formula	symmetry	case	method	remark	result
YPaO<sub>4</sub>	I4<sub>1</sub>/amd	-	r2SCAN	-	lowest zone-center optical phonon frequency (negative if imaginary) 137.6 cm⁻¹; one-third of the trace of the high-frequency dielectric tensor 5.011; mean long-wavelength refractive index 2.239; optical birefringence (extraordinary minus ordinary) 0.049
Ti2ZnSn	Pmmm	at 6 GPa	PBEsol	-	lowest zone-center optical phonon frequency (negative if imaginary) 124.1 cm⁻¹
ordered Hf<sub>0.5</sub>Ti<sub>0.5</sub>Ge	R-3m	-	PET-OMat-S (machine-learned potential)	-	lowest zone-center optical phonon frequency (negative if imaginary) 146.1 cm⁻¹
FeCo<sub>2</sub>Pt	P2/m	-	EAM (force field)	-	lowest zone-center optical phonon frequency (negative if imaginary) 83.29 cm⁻¹
HfTaC	P3m1	-	PBE	-	lowest zone-center optical phonon frequency (negative if imaginary) 110.5 cm⁻¹
Zr<sub>3</sub>MoSi<sub>4</sub>	Pm	-	PET-OMat-S (machine-learned potential)	-	lowest zone-center optical phonon frequency (negative if imaginary) 139.0 cm⁻¹
VPdTe<sub>2</sub>S<sub>2</sub>	P2/m	-	PET-OMat-S (machine-learned potential)	-	lowest zone-center optical phonon frequency (negative if imaginary) 47.72 cm⁻¹
Li<sub>2</sub>TaSbO<sub>6</sub>	R3	12 GPa	PBE	-	lowest zone-center optical phonon frequency (negative if imaginary) 191.1 cm⁻¹; one-third of the trace of the high-frequency dielectric tensor 4.555; mean long-wavelength refractive index 2.134; optical birefringence (extraordinary minus ordinary) 0.044
Zr3Ag	Pm-3m	-1.5% biaxial strain in the (001) plane, other dimensions held	MACE-MPA-0 (machine-learned potential)	-	lowest zone-center optical phonon frequency (negative if imaginary) 106.2 cm⁻¹
Ge<sub>5</sub>Si<sub>9</sub>	R3m	-	PBE	-	lowest zone-center optical phonon frequency (negative if imaginary) 45.56 cm⁻¹
germanium disulphide	-	two-dimensional (2D) nanosheet, biaxially strained in plane by +1.6%	PBEsol	-	lowest zone-center optical phonon frequency (negative if imaginary) 121.6 cm⁻¹
SnSi<sub>2</sub>Ge<sub>3</sub>	I-4m2	biaxial ε<sub>∥</sub> = +1%, (001) plane	GFN1-xTB (tight binding)	-	lowest zone-center optical phonon frequency (negative if imaginary) 47.80 cm⁻¹
PbTiCl<sub>6</sub>	R3	-	vdW-DF2	-	lowest zone-center optical phonon frequency (negative if imaginary) 35.47 cm⁻¹
Fe6GeSi	P4/mmm	-	PET-OMat-S (machine-learned potential)	-	lowest zone-center optical phonon frequency (negative if imaginary) 148.8 cm⁻¹
cubic SrTiO3	Pm-3m	+4.5% biaxial strain in the (001) plane	r2SCAN+rVV10	-	lowest zone-center optical phonon frequency (negative if imaginary) -265.1 cm⁻¹
In<sub>5</sub>GaN<sub>6</sub>	Pmm2	-	MACE-MPA-0 (machine-learned potential)	-	lowest zone-center optical phonon frequency (negative if imaginary) 62.97 cm⁻¹
InSc<sub>2</sub>F<sub>9</sub>	Cmmm	-	PBEsol	-	lowest zone-center optical phonon frequency (negative if imaginary) 64.81 cm⁻¹; one-third of the trace of the high-frequency dielectric tensor 2.211; mean long-wavelength refractive index 1.487
PdNiSi	F-43m	-	PBEsol	-	lowest zone-center optical phonon frequency (negative if imaginary) 211.2 cm⁻¹
germanium carbide	P6<sub>3</sub>/mmc	1 GPa	r2SCAN+D3(BJ)	doubtful	lowest zone-center optical phonon frequency (negative if imaginary) 49.11 cm⁻¹
ordered AlSb<sub>0.25</sub>As<sub>0.75</sub>	P-43m	biaxial ε<sub>∥</sub> = +1.5%, (001) plane	MACE-MPA-0+D3(BJ) (machine-learned potential)	-	lowest zone-center optical phonon frequency (negative if imaginary) 84.95 cm⁻¹
Ta3AlC	Pm-3m	-	r2SCAN	-	lowest zone-center optical phonon frequency (negative if imaginary) 125.3 cm⁻¹
TaTiSi<sub>2</sub>	Pmmm	-	PBEsol	-	lowest zone-center optical phonon frequency (negative if imaginary) -50.99 cm⁻¹
ordered Si<sub>0.125</sub>Ge<sub>0.875</sub>	P-43m	biaxial ε<sub>∥</sub> = -2%, (110) plane	r2SCAN	-	lowest zone-center optical phonon frequency (negative if imaginary) 78.30 cm⁻¹
germanium(II) selenide	-	two-dimensional (2D) nanosheet, biaxially strained in plane by -1.5%	PBEsol	-	lowest zone-center optical phonon frequency (negative if imaginary) 70.61 cm⁻¹